## hexagonal vanadium silicide VSi<sub>2</sub> (P6<sub>2</sub>22), P on Si's site near Si on V's site
r2SCAN results
remark: not checked against measurements
formation energy relative to that of off-center P on V's site: -0.32 eV